Within RPBE//r2SCAN+rVV10, the reaction 1/2 S2(g) → S(surface) on initially bare Mo(211), after adsorbing 1.0 S per nm² (0.97 nm² cell) (remark: r2SCAN+rVV10 missed its lab check; r2SCAN+rVV10's magnetism here may be an artefact) is found to have an integral reaction energy at this coverage, averaged from zero coverage of -3.01 eV.